Simulation summary

Formula; Symmetry; Method; Thermoelectric power of the undoped crystal along its second-best conducting axis at 900 K [μV K⁻¹]
K₄PdP₂S₈; P1̄; r²SCAN with spin–orbit coupling; -117